crystal, space group, functional, average distance from Zn to its 3 nearest neighbors [Å], average distance from Hg to its 3 nearest neighbors [Å]
monoclinic La4ZnCd2HgSi4, "C2, No. 5", GGA-PBEsol, 2.394, 2.549